Task: estimate the r²SCAN molecular dynamics result for one impact of a neutral 25 eV Cl atom on (100)-oriented Si slab with a 2×1 reconstruction and every dimer atom singly terminated by Br (straight down the normal, aimed 0.93 Å off the Br atom sitting 2.1 Å above the top and 0.70 Å off the Si atom at the top, slab at 0 K, at the point of strongest force on the projectile) (remark: one trajectory, not a mean).
Answer: force on the projectile 48.0 eV/Å, distance from the projectile to the nearest Br atom 1.54 Å, depth of the projectile (below the host's highest atom, negative above it) -3.11 Å and kinetic energy of the projectile 10.86 eV

Q: What does r²SCAN molecular dynamics give for one impact of a neutral 50 eV Ar atom on (0001) surface of β-Si₃N₄ bearing 6.0 F and 6.0 NH per nm² (θ_i = 0°, b = 0.15 Å from H at +0.7 Å and 0.52 Å from N at −0.2 Å relative to the top, T_slab = 0 K, at max force on the projectile) (remark: one trajectory, not a mean)?
A: The force on the projectile is 26.3 eV/Å, the distance from the projectile to the nearest H atom is 1.45 Å, the depth of the projectile (below the host's highest atom, negative above it) is -1.27 Å and the kinetic energy of the projectile is 32.12 eV.

Task: estimate the r²SCAN molecular dynamics result for one impact of a neutral 25 eV Br atom on clean monoclinic HfO₂(1̄11) surface (normal incidence, impact line 0.80 Å from an O atom 1.2 Å below the top and 1.59 Å from a Hf atom 1.2 Å below the top, slab at 0 K, at peak force on the projectile) (remark: one trajectory, not a mean).
Answer: force on the projectile 27.0 eV/Å, distance from the projectile to the nearest O atom 1.80 Å, depth of the projectile (below the host's highest atom, negative above it) 0.21 Å and kinetic energy of the projectile 9.06 eV